compound, space group, system, functional, remark, result
Ti5Nb3N8 (titanium niobium nitride), "P-1, triclinic", "molybdenum at the niobium position (site 1 of 2), 1/6 substitution", r2SCAN meta-GGA, -, DOS within ~0.4 eV of E_F 0.419 states/eV per atom
half-Heusler SnPtSc, -, "(110) surface, film 4.5 angstroms in thickness", DFT (PBEsol), -, DOS within ~0.2 eV of E_F 1.244 states/eV per atom
Y3Zn4Ga4 intermetallic, "C2/m, monoclinic", "neutral oxygen at an interstitial site, cell size N_atoms = 33", DFT (PBEsol), -, DOS within ~0.4 eV of E_F 0.259 states/eV per atom
TiW6 intermetallic, "R-3, rhombohedral", "(11-20) surface, film 11.8 angstroms in thickness", r2SCAN meta-GGA, -, average nearest-neighbor distance ⟨d_NN⟩ 2.630 angstrom; film thickness measured between the outermost atomic centers 10.62 angstrom; shortest interatomic distance d_min 2.534 angstrom
V3Cr2Ru intermetallic, "P4/mmm, tetragonal", -, r2SCAN+rVV10, -, DOS within ~0.2 eV of E_F 0.671 states/eV per atom
AuPb3, I-42m, "(110) surface, 8.5 Å film", DFT-LDA, doubtful, DOS within ~0.2 eV of E_F 0.585 states/eV per atom
Au2GaSn2, Cmc21, "(010) surface, 13.0 Å film", r2SCAN+SOC, doubtful: it includes the strain energy of another functional's geometry, E_surf 0.67 J/m^2
Sc5As4S, "I4/m, tetragonal", -, DFT (PBEsol), -, bulk modulus B 96 GPa
CoPd3Ni4 intermetallic, "I4/mmm, tetragonal", "(100) surface, film 3.7 angstroms in thickness", DFT (PBEsol), -, calculated energy gap 0.00 eV
Sc6Te3S2, "C2, monoclinic", -, r2SCAN+SOC, doubtful: the cell and its end members may not have kept one structure, ΔH_mix relative to Sc6S5 (C2/m) and Sc6Te5 (C2/m) 34.91 meV atom⁻¹
Pd4Ni4Sn3Ge (palladium nickel tin germanide), "Cm, monoclinic", -, DFT (PBEsol), -, DOS within ~0.4 eV of E_F 0.380 states/eV per atom; Hill shear modulus 44.65 GPa; Young's modulus (Voigt–Reuss–Hill average) 122.2 GPa; highest phonon frequency at q = 0 for the cell used in the calculation 248.7 1/cm; ΔH_mix relative to PdNiSn (P21/m) and PdNiGe (P21/m) 25.61 meV atom⁻¹; Poisson's ratio (Voigt–Reuss–Hill average) 0.368
Pd2NiTe6 (palladium nickel telluride), "C2/m, monoclinic", "(010) surface, film 8.0 angstroms in thickness", r2SCAN meta-GGA, -, DOS within ~0.2 eV of E_F 0.449 states/eV per atom
Pb4SnS4Se, I4mm, -, HSE06 hybrid DFT, -, calculated energy gap 0.78 eV
Ni3Zn3Ga intermetallic, "R-3m, rhombohedral", -, BLYP, -, calculated energy gap 0.00 eV
ScSb3Se4Te2, P1, "neutral Sb vacancy (site 3 of 3), 30-atom cell", rVV10, doubtful, total spin magnetic moment of the cell 0.442 Bohr magnetons; maximum atom-resolved spin moment 0.098 Bohr magnetons
BiRhBr6 (bismuth rhodium bromide), "C2, monoclinic", "freestanding sheet, 1-layer-thick film", HSE06+D3, -, ionization potential (IP) 7.25 eV